{"compound": "amorphous SiO2 with 4.1 OH/nm²", "system": "HfI4 adsorbed on a full inhibitor layer of butylphosphonic acid (bound by BuPO3H2 + OH* → PC4H10O3* + H2O; 3.4 per nm²), less one molecule per cell,, 1.45 nm² supercell, gas pressure 10 Pa", "method": "transition-state theory on optB88-vdW//r2SCAN+rVV10", "remark": "not checked against measurements; one patch of a glass that a learned potential made; the slab has a lower form; with estimated vibrations", "common logarithm of the fraction of sites occupied by the intact molecule at equilibrium at 250 °C, disregarding reactions": 0.0}